Calculated properties

Task: estimate the r²SCAN result for FrCs₂I₃Br₆ [C2/m].
Answer: average distance from the Br site to its first coordination shell 2.718 Å

Task: estimate the HSE06 result for ordered Cs₀.₂Rb₀.₂Li₀.₆Br [Cm].
Answer: average distance from the Br site to its first coordination shell 2.546 Å